Relaxed structures from a DFT study of an O vacancy near the interface of SiO2 on 4H-SiC(1-100)

They can include metastable forms and reference structures, such as a clean host or a free molecule. Learned potentials proposed many of the starting structures, and made any amorphous part.

A periodic cell (C80H4O68Si112, charge +2), relaxed in HSE06:
264
Lattice="12.3112 0 0 0 10.0772 0 -0.1149 0.7693 25.09" pbc="T T T"
Si 7.627 5.164 0.188
Si 4.537 5.281 0.186
C 7.763 7.069 0.207
C 4.612 7.193 0.165
H 3.048 10.03 0.187
Si 1.49 5.296 0.333
C 1.499 7.184 0.261
Si 10.754 5.147 0.359
C 10.743 7.039 0.376
Si 6.102 2.692 1.148
Si 3.038 2.786 1.143
C 9.155 4.542 1.136
C 6.081 4.577 1.064
Si 3.066 7.764 1.139
Si 6.169 7.771 1.06
Si 9.189 2.698 1.234
Si 12.302 2.651 1.167
C -0.005 4.537 1.185
C 3.048 4.679 1.201
Si 9.215 7.757 1.205
Si 12.284 7.762 1.188
C 3.052 9.632 1.212
C 12.24 9.64 1.208
C 6.172 9.655 1.174
C 9.195 9.653 1.193
Si 1.506 0.196 2.044
Si 4.601 0.205 2.03
C 1.536 2.088 2.041
C 4.561 2.103 2.024
Si 7.669 0.191 2.095
Si 10.726 0.187 2.099
C 7.638 2.087 2.079
C 10.748 2.081 2.079
Si 6.116 5.22 2.875
Si 9.182 5.214 2.913
Si 12.288 5.203 2.947
C 3.063 7.141 2.931
C 6.151 7.118 2.863
Si 3.059 5.255 2.953
C 9.207 7.109 2.958
C 12.288 7.103 2.951
Si 1.52 2.709 3.811
Si 4.58 2.713 3.804
Si 7.655 2.709 3.828
Si 10.745 2.705 3.83
C 1.523 4.598 3.836
C 4.598 4.604 3.823
C 7.645 4.596 3.806
C 10.729 4.592 3.816
Si 7.663 7.739 3.809
Si 10.748 7.734 3.831
Si 1.519 7.75 3.817
Si 4.61 7.755 3.785
C 1.506 9.637 3.827
C 4.602 9.643 3.817
C 7.67 9.626 3.856
C 10.738 9.622 3.86
Si 3.052 0.187 4.694
Si 6.129 0.191 4.709
Si 9.205 0.185 4.727
Si 12.284 0.187 4.71
C 3.05 2.083 4.705
C 6.12 2.085 4.706
C 9.201 2.081 4.718
C 12.288 2.081 4.704
Si 1.519 5.23 5.59
Si 4.602 5.233 5.591
Si 7.659 5.231 5.574
Si 10.737 5.229 5.58
C 1.517 7.123 5.607
C 4.602 7.128 5.585
C 7.661 7.121 5.594
C 10.743 7.118 5.61
Si -0.029 2.707 6.459
Si 3.045 2.709 6.461
Si 6.132 2.71 6.462
Si 9.208 2.708 6.477
C -0.025 4.596 6.459
C 3.059 4.6 6.495
C 6.138 4.598 6.497
C 9.194 4.597 6.473
Si -0.03 7.747 6.478
Si 3.059 7.747 6.473
Si 9.2 7.748 6.473
Si 6.133 7.751 6.473
C -0.029 9.632 6.492
C 3.048 9.635 6.484
C 6.134 9.638 6.493
C 9.209 9.635 6.505
C 4.59 2.083 7.331
Si 4.589 10.264 7.345
C 1.5 2.082 7.353
C 7.669 2.092 7.372
C 10.753 2.082 7.371
Si 1.505 10.265 7.36
Si 7.674 10.271 7.37
Si 10.751 10.267 7.373
Si -0.024 5.231 8.206
Si 9.206 5.236 8.23
Si 3.049 5.232 8.26
Si 6.154 5.237 8.259
C 3.055 7.123 8.279
C 6.138 7.124 8.265
C 9.194 7.126 8.257
C 12.269 7.122 8.267
Si 1.482 2.698 9.106
Si 4.59 2.705 9.065
Si 7.683 2.721 9.13
Si 10.761 2.699 9.133
C 1.491 4.593 9.14
C 10.76 4.589 9.072
Si 1.494 7.749 9.131
Si 4.608 7.747 9.136
Si 7.67 7.757 9.147
Si 10.718 7.762 9.138
C 4.593 9.625 9.128
C 4.612 4.598 9.158
C 7.693 4.611 9.196
C 1.497 9.63 9.153
C 7.681 9.644 9.157
C 10.751 9.645 9.165
C 3.053 2.05 9.911
C 6.107 2.079 9.959
C 9.214 2.1 10.025
Si 3.051 10.231 9.992
Si 6.127 10.268 9.986
Si 9.223 10.286 10.043
C -0.019 2.082 10.08
Si -0.03 10.257 10.072
Si 10.757 5.238 10.781
Si 1.429 5.253 10.892
Si 4.636 5.255 10.902
C 1.475 7.132 10.929
C 10.677 7.139 10.926
Si 7.737 5.281 10.966
C 4.628 7.133 10.967
C 7.654 7.16 10.954
Si 3.018 2.67 11.601
Si 6.053 2.644 11.689
C 3.014 4.574 11.687
Si 3.039 7.739 11.738
Si 9.254 2.714 11.788
C 9.332 4.609 11.81
C 12.23 4.621 11.839
Si 12.217 7.736 11.799
Si 6.157 7.843 11.843
C 3.059 9.594 11.796
C 6.128 9.721 11.773
C 9.219 9.707 11.843
Si -0.041 2.735 11.865
C 6.16 4.561 11.861
Si 9.157 7.831 11.859
C -0.034 9.604 11.892
C 1.578 2.058 12.633
C 4.49 2.133 12.646
C 7.624 2.172 12.612
C 10.743 2.077 12.717
Si 1.542 10.216 12.7
Si 4.576 10.29 12.672
Si 7.658 10.355 12.678
Si 10.76 10.285 12.803
O 9.824 5.1 13.098
Si 3.172 5.358 13.26
O 3.071 6.927 13.251
O 12.014 6.986 13.261
Si 11.46 5.441 13.36
O 6.334 7.521 13.473
O 8.9 7.549 13.483
Si 6.672 4.347 13.573
H 10.71 2.465 13.743
O 7.477 2.977 13.833
O 2.008 2.595 13.924
H 4.615 9.839 14.076
Si 3.63 2.766 14.173
O 1.759 9.72 14.226
O 7.591 9.749 14.186
Si 7.622 8.122 14.341
O 3.747 4.452 14.414
O 10.817 9.831 14.371
O 11.724 5.006 14.872
O 6.345 5.105 14.874
O 4.172 2.153 15.521
Si 1.77 8.992 15.68
O 2.812 7.732 15.758
O 7.632 7.828 15.919
O 0.242 8.512 15.927
Si 11.191 9.404 15.902
Si 11.435 4.649 16.426
O 11.086 3.075 16.485
Si 6.075 5.162 16.505
O 5.077 6.414 16.612
O 9.95 8.66 16.582
O 11.542 0.596 16.811
O 2.288 10.091 16.757
Si 3.957 7.534 16.913
Si 4.192 2.838 17.004
O 10.185 5.442 17.044
O 5.496 3.771 17.064
O 7.534 5.213 17.085
O 2.969 3.867 17.161
Si 8.506 8.343 17.239
O 4.607 9.022 17.15
O 0.496 4.917 17.252
Si 11.739 2.002 17.509
O 0.98 2.392 17.75
Si 3.563 10.135 17.774
Si 1.558 3.894 17.94
O 4.175 1.548 17.962
Si 8.848 5.497 17.963
O 7.782 9.619 17.961
O 3.176 7.125 18.261
O 8.666 7.094 18.292
O 11.067 2.121 18.954
O 8.873 4.335 19.096
O 3.137 9.6 19.233
O 1.847 4.283 19.461
Si 8.012 10.193 19.506
Si 3.295 8.022 19.616
O 9.58 9.766 19.63
O 7.885 1.778 19.767
O 4.794 7.781 20.146
Si 8.548 3.244 20.301
O 11.674 8.143 20.392
O 2.061 7.61 20.529
O 6.991 9.31 20.456
Si 11.275 2.151 20.564
Si 10.652 9.364 20.771
Si 1.202 4.318 20.945
O 9.892 2.8 21.083
O 0.185 3.07 21.062
O 0.391 5.721 21.094
Si 0.588 7.33 21.121
Si 6.09 8.07 21.071
O 11.51 10.71 21.071
O 6.911 6.679 21.242
O 7.777 4.199 21.397
O 2.438 4.117 21.993
O 9.644 8.983 21.964
Si 7.785 5.651 22.16
O 9.219 6.434 22.354
O 5.471 8.356 22.526
O 0.604 7.886 22.622
Si 9.351 7.892 23.083
O 2.93 8.97 23.136
Si 2.756 4.501 23.528
Si 4.469 8.936 23.625
O 7.31 5.463 23.714
Si 1.405 8.793 23.669
O 0.765 10.302 23.706
O 4.103 5.413 23.775
O 4.966 10.496 23.758
O 7.647 0.901 23.879
O 10.494 0.874 23.913
O 1.472 5.417 23.933
O 7.98 8.237 23.924
H 10.69 5.5 24.039
O 10.622 8.12 24.065
Si 11.983 1.04 24.579
Si 6.172 1.119 24.568
Si 9.069 1.209 24.615
O 2.873 3.256 24.598
O -0.088 2.655 24.783
O 5.959 2.725 24.766
O 9.08 2.828 24.828

A periodic cell (C80H4O68Si112, charge +1, net moment 1 μB), relaxed in HSE06:
264
Lattice="12.3112 0 0 0 10.0772 0 -0.1149 0.7693 25.09" pbc="T T T"
Si 7.626 5.164 0.193
Si 4.534 5.279 0.191
C 7.765 7.07 0.207
C 4.61 7.192 0.167
H 3.042 10.026 0.19
Si 1.486 5.29 0.332
C 1.494 7.179 0.26
Si 10.75 5.143 0.365
C 10.743 7.035 0.381
Si 3.033 2.783 1.143
C 9.152 4.54 1.14
C 6.079 4.576 1.065
Si 3.062 7.76 1.143
Si 6.167 7.77 1.064
Si 12.297 2.645 1.169
Si 6.098 2.69 1.153
Si 9.185 2.695 1.239
C 12.302 4.532 1.185
C 3.043 4.676 1.201
Si 9.213 7.755 1.21
Si 12.281 7.757 1.195
C 3.047 9.628 1.214
C 12.235 9.635 1.21
C 6.169 9.653 1.177
C 9.191 9.65 1.196
Si 1.5 0.192 2.05
Si 4.596 0.202 2.035
C 1.531 2.084 2.04
C 4.556 2.1 2.023
Si 7.665 0.189 2.101
Si 10.722 0.184 2.105
C 7.634 2.084 2.081
C 10.743 2.078 2.081
Si 6.111 5.217 2.881
Si 9.176 5.211 2.92
C 3.057 7.137 2.932
C 6.147 7.115 2.863
Si 12.282 5.198 2.952
Si 3.052 5.251 2.958
C 9.203 7.106 2.96
C 12.283 7.098 2.954
Si 1.512 2.705 3.816
Si 4.574 2.709 3.808
Si 7.65 2.706 3.835
Si 10.739 2.702 3.836
C 1.515 4.594 3.837
C 4.592 4.601 3.824
C 7.64 4.593 3.809
C 10.723 4.589 3.82
Si 1.512 7.746 3.825
Si 7.659 7.735 3.815
Si 10.743 7.73 3.839
Si 4.604 7.751 3.792
C 1.498 9.633 3.829
C 4.595 9.64 3.819
C 7.665 9.623 3.858
C 10.732 9.618 3.862
Si 3.044 0.183 4.7
Si 6.123 0.187 4.716
Si 9.2 0.181 4.736
Si 12.276 0.183 4.72
C 3.041 2.078 4.702
C 6.114 2.082 4.705
C 9.197 2.078 4.722
C 12.278 2.078 4.709
Si 1.508 5.225 5.596
Si 4.594 5.228 5.598
Si 7.651 5.227 5.584
Si 10.728 5.225 5.591
C 1.507 7.119 5.608
C 4.594 7.124 5.586
C 7.656 7.117 5.594
C 10.736 7.115 5.614
Si 3.033 2.704 6.462
Si 6.126 2.706 6.467
Si 9.202 2.706 6.487
Si 12.268 2.704 6.472
C 3.046 4.595 6.491
C 6.13 4.594 6.499
C 9.186 4.595 6.48
C 12.275 4.593 6.465
Si 3.049 7.742 6.481
Si 6.128 7.745 6.48
Si 9.193 7.744 6.484
Si 12.273 7.743 6.491
C 3.038 9.629 6.483
C 6.128 9.634 6.493
C 9.203 9.632 6.508
C 12.271 9.629 6.497
C 4.579 2.076 7.319
Si 4.58 10.259 7.348
C 1.486 2.077 7.351
C 7.666 2.088 7.371
C 10.739 2.081 7.391
Si 1.494 10.259 7.368
Si 7.668 10.267 7.377
Si 10.741 10.266 7.388
Si -0.035 5.226 8.222
Si 9.19 5.231 8.249
Si 3.038 5.223 8.264
Si 6.14 5.229 8.273
C 3.044 7.116 8.276
C 6.134 7.119 8.261
C 9.189 7.123 8.262
C 12.26 7.119 8.275
Si 1.468 2.696 9.108
Si 4.575 2.702 9.055
Si 7.674 2.722 9.136
C 1.479 4.588 9.143
C 4.591 4.592 9.148
C 10.747 4.588 9.085
Si 1.489 7.737 9.149
Si 4.603 7.736 9.137
C 4.582 9.616 9.12
Si 10.741 2.7 9.169
C 7.679 4.611 9.209
Si 7.664 7.747 9.159
Si 10.709 7.762 9.153
C 1.483 9.622 9.153
C 7.678 9.637 9.155
C 10.738 9.648 9.177
C 3.036 2.037 9.889
C 6.099 2.068 9.924
Si 3.04 10.217 9.993
Si 6.119 10.259 9.978
C -0.027 2.082 10.098
C 9.187 2.108 10.072
Si -0.037 10.258 10.083
Si 9.206 10.293 10.063
Si 10.741 5.238 10.8
Si 1.439 5.232 10.917
Si 4.6 5.235 10.917
C 1.475 7.116 10.942
C 4.63 7.121 10.935
C 10.672 7.146 10.937
Si 7.697 5.264 11.013
C 7.653 7.149 10.96
Si 3.011 2.683 11.571
Si 6.055 2.656 11.642
C 3.01 4.567 11.714
C 6.117 4.562 11.843
C 9.319 4.623 11.829
C 12.219 4.624 11.846
Si 3.06 7.689 11.759
Si 12.222 7.735 11.807
Si 6.149 7.817 11.834
C 3.04 9.559 11.784
C 6.13 9.686 11.751
Si -0.045 2.746 11.893
Si 9.204 2.738 11.864
Si 9.145 7.833 11.871
C -0.037 9.613 11.9
C 9.2 9.718 11.858
C 4.502 2.038 12.528
C 1.6 2.076 12.642
Si 4.573 10.236 12.612
C 10.732 2.086 12.74
C 7.54 2.192 12.666
Si 1.55 10.226 12.7
Si 7.618 10.366 12.692
Si 10.748 10.294 12.803
O 9.829 5.125 13.105
O 3.207 6.891 13.227
O 12.012 6.997 13.272
Si 3.013 5.288 13.419
Si 11.461 5.449 13.366
O 6.317 7.523 13.47
O 8.896 7.56 13.495
Si 6.181 4.324 13.661
H 10.718 2.453 13.775
O 7.11 2.955 13.847
O 2.139 2.644 13.903
H 4.608 9.828 14.032
Si 3.789 2.656 14.062
O 4.382 4.296 14.082
O 1.751 9.748 14.235
O 7.562 9.736 14.195
Si 7.604 8.106 14.343
O 10.814 9.839 14.374
O 11.704 5.021 14.886
O 6.611 5.205 14.902
O 4.19 2.093 15.479
O 2.804 7.753 15.749
Si 1.766 9.01 15.676
O 7.638 7.833 15.936
O 0.242 8.525 15.935
Si 11.194 9.419 15.897
Si 11.412 4.665 16.429
O 11.071 3.088 16.499
Si 6.118 5.212 16.459
O 5.059 6.429 16.54
O 9.957 8.684 16.59
O 11.548 0.611 16.807
O 2.283 10.102 16.766
Si 4.197 2.853 16.922
O 5.485 3.799 16.929
Si 3.97 7.56 16.875
O 10.147 5.448 17.04
O 2.954 3.872 17.062
O 4.619 9.051 17.114
Si 8.516 8.359 17.243
O 0.472 4.928 17.27
O 7.447 5.264 17.298
Si 11.741 2.015 17.506
O 0.982 2.404 17.741
Si 3.583 10.166 17.746
O 4.177 1.591 17.925
Si 1.57 3.906 17.898
Si 8.849 5.531 18.012
O 7.795 9.637 17.976
O 3.215 7.156 18.247
O 8.716 7.138 18.323
O 11.076 2.118 18.959
O 8.947 4.364 19.145
O 3.192 9.636 19.22
O 1.906 4.28 19.422
Si 8.035 10.21 19.515
Si 3.334 8.056 19.595
O 9.603 9.789 19.642
O 7.914 1.797 19.781
O 4.825 7.801 20.142
Si 8.586 3.259 20.319
O 11.703 8.161 20.38
O 2.094 7.657 20.512
O 7.019 9.329 20.477
Si 11.303 2.16 20.562
Si 10.68 9.376 20.773
Si 1.247 4.328 20.901
O 0.22 3.088 21.029
O 0.444 5.737 21.042
O 9.925 2.803 21.106
Si 0.624 7.348 21.096
Si 6.112 8.085 21.078
O 11.541 10.72 21.079
O 6.93 6.691 21.25
O 7.797 4.202 21.414
O 2.46 4.131 21.979
O 9.677 8.979 21.965
Si 7.799 5.657 22.167
O 9.235 6.435 22.359
O 5.478 8.36 22.53
O 0.623 7.876 22.608
Si 9.37 7.894 23.086
O 2.931 8.973 23.142
Si 2.757 4.503 23.523
Si 4.47 8.935 23.629
O 7.315 5.468 23.716
Si 1.404 8.787 23.669
O 0.757 10.293 23.706
O 4.103 5.416 23.776
O 4.964 10.496 23.761
O 7.644 0.899 23.882
O 10.489 0.869 23.915
O 1.469 5.414 23.928
O 7.996 8.238 23.925
H 10.685 5.499 24.044
O 10.641 8.118 24.07
Si 11.978 1.032 24.583
Si 6.17 1.118 24.574
Si 9.066 1.206 24.621
O 2.87 3.257 24.592
O -0.092 2.648 24.783
O 5.958 2.725 24.767
O 9.076 2.826 24.831

A periodic cell (C80H4O68Si112), relaxed in HSE06:
264
Lattice="12.3112 0 0 0 10.0772 0 -0.1149 0.7693 25.09" pbc="T T T"
Si 7.629 5.163 0.187
Si 4.532 5.282 0.195
C 7.767 7.07 0.204
C 4.61 7.194 0.168
H 3.039 10.03 0.19
Si 1.483 5.295 0.337
C 1.494 7.185 0.258
Si 10.751 5.146 0.37
C 10.745 7.038 0.382
Si 3.031 2.786 1.148
C 9.152 4.542 1.141
C 6.081 4.578 1.06
Si 3.061 7.764 1.145
Si 6.17 7.771 1.065
Si 12.297 2.649 1.176
Si 6.099 2.692 1.153
Si 9.186 2.697 1.242
C 12.302 4.536 1.191
C 3.038 4.68 1.203
Si 9.214 7.756 1.211
Si 12.282 7.761 1.199
C 3.046 9.632 1.213
C 12.236 9.639 1.212
C 6.17 9.655 1.177
C 9.193 9.652 1.198
Si 4.596 0.204 2.036
C 1.53 2.088 2.046
C 4.555 2.102 2.019
Si 1.501 0.195 2.056
Si 7.666 0.19 2.105
Si 10.723 0.186 2.111
C 7.634 2.087 2.081
C 10.743 2.081 2.084
Si 6.113 5.218 2.882
Si 9.177 5.213 2.924
C 3.054 7.14 2.931
C 6.15 7.117 2.862
Si 12.281 5.202 2.961
Si 3.046 5.254 2.963
C 9.205 7.108 2.959
C 12.284 7.102 2.955
Si 1.511 2.708 3.825
Si 4.572 2.711 3.807
Si 7.65 2.708 3.838
Si 10.738 2.705 3.842
C 1.51 4.598 3.85
C 4.588 4.602 3.811
C 7.643 4.595 3.81
C 10.723 4.592 3.822
Si 1.512 7.748 3.833
Si 7.662 7.736 3.822
Si 10.744 7.733 3.845
Si 4.605 7.754 3.791
C 1.498 9.636 3.832
C 4.595 9.642 3.814
C 7.666 9.624 3.858
C 10.733 9.621 3.864
Si 3.047 0.186 4.704
Si 6.122 0.189 4.716
Si 9.2 0.183 4.742
Si 12.277 0.186 4.727
C 3.043 2.081 4.702
C 6.111 2.082 4.698
C 9.197 2.08 4.723
C 12.278 2.082 4.713
Si 1.5 5.228 5.62
Si 4.587 5.229 5.585
Si 7.653 5.228 5.593
Si 10.728 5.226 5.598
C 1.506 7.122 5.613
C 4.596 7.125 5.576
C 7.662 7.119 5.598
C 10.738 7.116 5.614
Si 3.038 2.707 6.469
Si 6.118 2.707 6.464
Si 9.2 2.708 6.495
Si 12.267 2.708 6.482
C 3.05 4.597 6.489
C 6.115 4.594 6.47
C 9.197 4.597 6.486
C 12.258 4.597 6.493
Si 3.056 7.743 6.482
Si 6.127 7.747 6.48
Si 9.201 7.745 6.498
Si 12.271 7.743 6.503
C 3.042 9.632 6.48
C 6.125 9.634 6.486
C 9.205 9.633 6.51
C 12.273 9.631 6.499
C 1.49 2.079 7.346
C 4.581 2.08 7.327
C 7.655 2.083 7.357
C 10.741 2.089 7.393
Si 1.5 10.263 7.37
Si 4.582 10.262 7.357
Si 7.663 10.267 7.376
Si 10.744 10.267 7.398
Si 6.112 5.228 8.238
Si 3.05 5.225 8.271
Si 9.2 5.23 8.267
Si 12.247 5.227 8.272
C 3.057 7.119 8.264
C 6.134 7.12 8.25
C 9.202 7.123 8.275
C 12.261 7.119 8.282
Si 1.476 2.695 9.11
Si 4.581 2.711 9.077
Si 7.65 2.712 9.124
C 1.481 4.584 9.113
C 7.647 4.599 9.098
Si 1.504 7.745 9.135
Si 4.61 7.733 9.148
C 1.493 9.631 9.146
C 4.586 9.617 9.121
C 7.67 9.638 9.147
Si 10.739 2.716 9.178
C 4.597 4.6 9.169
C 10.718 4.609 9.215
Si 10.724 7.747 9.19
Si 7.665 7.753 9.154
C 10.747 9.636 9.176
C 3.038 2.047 9.9
C 6.092 2.075 9.959
C 9.184 2.084 10.016
Si 3.049 10.231 10.001
Si 6.116 10.27 9.993
Si 9.208 10.278 10.044
C -0.027 2.091 10.083
Si -0.03 10.266 10.078
Si 7.638 5.242 10.842
Si 1.476 5.229 10.863
C 1.509 7.126 10.896
C 4.648 7.12 10.942
C 7.668 7.143 10.938
Si 4.627 5.225 10.99
Si 10.716 5.258 11.033
C 10.709 7.151 11.005
Si 3.008 2.709 11.591
Si 6.042 2.685 11.71
C 3.007 4.589 11.714
Si 9.194 2.692 11.785
C 6.194 4.554 11.842
C 9.109 4.572 11.787
Si 3.081 7.706 11.763
Si -0.02 7.755 11.805
Si 6.16 7.818 11.833
C 3.063 9.582 11.784
C 6.12 9.695 11.762
C 9.213 9.701 11.834
Si -0.029 2.746 11.885
C -0.028 4.635 11.89
Si 9.167 7.825 11.87
C -0.023 9.623 11.88
C 1.579 2.054 12.628
C 4.473 2.135 12.605
C 7.585 2.129 12.625
C 10.725 2.092 12.694
Si 1.561 10.226 12.685
Si 4.571 10.308 12.654
Si 7.638 10.342 12.661
Si 10.758 10.297 12.782
O 8.678 4.947 13.143
O 3.162 6.94 13.22
O 0.031 7.08 13.299
Si 2.73 5.363 13.412
Si 7.133 4.445 13.495
O 6.379 7.522 13.46
O 8.968 7.575 13.5
Si 0.36 5.485 13.555
H 10.68 2.49 13.717
O 2.02 2.604 13.905
O 7.305 2.839 13.865
Si 3.662 2.856 14.12
H 4.615 9.85 14.056
O 1.751 9.724 14.217
O 7.608 9.741 14.178
Si 7.656 8.116 14.322
O 3.727 4.484 14.381
O 10.84 9.845 14.36
O 11.772 5.046 14.833
O 6.52 5.109 14.795
O 4.142 2.145 15.461
O 2.806 7.71 15.749
Si 1.789 8.987 15.652
O 7.669 7.833 15.912
O 0.26 8.522 15.943
Si 11.217 9.423 15.882
Si 11.495 4.678 16.379
Si 6.14 5.142 16.357
O 11.146 3.101 16.452
O 5.113 6.385 16.522
O 9.979 8.7 16.594
O 2.325 10.08 16.732
O 11.574 0.617 16.794
Si 4.005 7.498 16.843
Si 4.248 2.833 16.919
O 5.553 3.757 16.951
O 10.229 5.441 17.021
O 7.54 5.225 17.105
O 4.652 8.993 17.082
O 3.037 3.862 17.191
O 0.55 4.926 17.239
Si 8.533 8.346 17.22
Si 11.78 2.025 17.478
Si 3.631 10.128 17.7
O 1.018 2.402 17.752
O 4.256 1.535 17.889
Si 1.614 3.9 17.921
Si 8.876 5.503 17.921
O 7.798 9.612 17.967
O 3.258 7.104 18.229
O 8.72 7.101 18.277
O 11.096 2.138 18.927
O 8.916 4.348 19.079
O 3.218 9.601 19.175
O 1.876 4.295 19.454
Si 8.025 10.203 19.495
Si 3.343 8.026 19.56
O 9.594 9.791 19.64
O 7.899 1.792 19.753
O 4.819 7.779 20.156
Si 8.572 3.262 20.269
O 11.701 8.168 20.373
Si 11.295 2.168 20.533
O 2.087 7.645 20.471
O 7.01 9.328 20.468
Si 10.676 9.382 20.763
Si 1.221 4.335 20.924
O 0.194 3.095 21.049
O 11.534 0.653 21.058
O 9.909 2.805 21.06
O 0.425 5.747 21.072
Si 0.625 7.357 21.084
Si 6.108 8.084 21.075
O 6.936 6.698 21.254
O 7.804 4.213 21.38
O 2.441 4.128 21.994
O 9.684 8.983 21.965
Si 7.809 5.657 22.154
O 9.244 6.437 22.354
O 5.484 8.365 22.532
O 0.636 7.899 22.592
Si 9.377 7.895 23.083
O 2.936 8.982 23.143
Si 2.748 4.507 23.531
Si 4.475 8.938 23.63
O 7.329 5.463 23.708
Si 1.408 8.797 23.668
O 0.761 10.303 23.708
O 4.096 5.418 23.78
O 4.968 10.5 23.761
O 7.647 0.901 23.884
O 10.492 0.873 23.917
O 1.462 5.421 23.933
O 8.004 8.239 23.922
H 10.688 5.502 24.049
O 10.647 8.116 24.068
Si 11.98 1.038 24.588
Si 6.173 1.12 24.576
Si 9.069 1.208 24.625
O 2.864 3.26 24.598
O -0.093 2.654 24.788
O 5.96 2.727 24.766
O 9.079 2.828 24.833
